DFT results

NbWCrMn (space group F-43m) by r²SCAN → elastic constant C$_{11}$ 506 GPa, elastic constant C$_{12}$ 143 GPa, elastic constant C$_{44}$ 91.8 GPa
rhombohedral MgCu$_{4}$P$_{2}$ (space group #166) by r²SCAN → elastic constant C$_{11}$ 184 GPa, elastic constant C$_{12}$ 119 GPa, elastic constant C$_{13}$ 64.7 GPa, elastic constant C$_{33}$ 131 GPa, elastic constant C$_{44}$ 9.7 GPa, elastic constant C$_{14}$ 11.7 GPa
CuAlSeS (space group Cc) by r²SCAN → elastic constant C$_{11}$ 131 GPa, elastic constant C$_{12}$ 38.8 GPa, elastic constant C$_{13}$ 66.4 GPa, elastic constant C$_{22}$ 131 GPa, elastic constant C$_{23}$ 66.6 GPa, elastic constant C$_{33}$ 111 GPa
monoclinic RhBi$_{2}$ (space group #12) by r2SCAN+rVV10 → elastic constant C$_{44}$ 27.8 GPa, elastic constant C$_{55}$ 5.1 GPa, elastic constant C$_{66}$ 14.6 GPa, elastic constant C$_{15}$ 1.5 GPa, elastic constant C$_{25}$ -8.3 GPa, elastic constant C$_{35}$ -2.5 GPa
orthorhombic Li$_{2}$NiO$_{2}$ by r2SCAN+U → elastic constant C$_{44}$ 24.0 GPa, elastic constant C$_{55}$ 97.3 GPa, elastic constant C$_{66}$ 38.9 GPa
tetragonal AgPb$_{4}$O$_{4}$Cl (space group #85) by r2SCAN+rVV10 → elastic constant C$_{11}$ 53.9 GPa, elastic constant C$_{12}$ 20.0 GPa, elastic constant C$_{13}$ 10.7 GPa, elastic constant C$_{33}$ 36.0 GPa, elastic constant C$_{44}$ 13.7 GPa, elastic constant C$_{66}$ 20.6 GPa
Na2AgSb (space group Cmcm) by r2SCAN+rVV10 → elastic constant C$_{44}$ 27.9 GPa, elastic constant C$_{55}$ 12.7 GPa, elastic constant C$_{66}$ 8.7 GPa
triclinic Ag$_{2}$C$_{2}$O$_{5}$ (space group #1) by r²SCAN → elastic constant C$_{24}$ -8.4 GPa, elastic constant C$_{25}$ -14.7 GPa, elastic constant C$_{26}$ -14.0 GPa, elastic constant C$_{34}$ -10.2 GPa, elastic constant C$_{35}$ -19.0 GPa, elastic constant C$_{36}$ -5.7 GPa